Computed values

## hexagonal Na3Ba3AsSb2 [P-62m]
PBEsol results
remark: doubtful
static εr: 18

## tetragonal Rb4SSe [P4/mmm]
PBEsol results
static εr: 6

## wurtzite ZnSe [P63mc], -4.5% biaxial strain in the (10-10) plane
PBEsol+D3(BJ) results
static εr: 9
experimental value: unstrained ZnSe (zincblende, F-43m): static permittivity = 9.2

## Cs2KRhCl6 [Fm-3m]
PBEsol results
static εr: 7

## hexagonal SrHgO2 [P63/mmc], on the lattice of CaHgO2
PBEsol results
static εr: 7

## rhombohedral K3Ag3As2 [R-3m]
r2SCAN results
static εr: 12

## Rb2Sc2F4Br3Cl [I4mm], -3% biaxial strain in the (001) plane
PBEsol results
static εr: 8

## trigonal MgZn5S4Se2 [P3m1]
PBEsol results
static εr: 9

## monoclinic Lu2HfZrN2O4 [C2]
r2SCAN results
static εr: 42

## orthorhombic SbPO4 [Cmcm]
r2SCAN results
static εr: 32

## rhombohedral LaOH [R-3m]
PBEsol results
static εr: 15

## monoclinic SrBi2O4 [C2/m], on the lattice of CaBi2O4
PBEsol results
static εr: 25

## monoclinic YLu3O8 [Cm]
PBEsol results
static εr: 11

## tetragonal Ba2InO3Br [P4/nmm]
PBEsol results
static εr: 27

## trigonal LaAgCdP2 [P3m1]
PBEsol results
remark: doubtful
static εr: 27

## tetragonal Be2SeTe [P-4m2]
PBEsol results
static εr: 8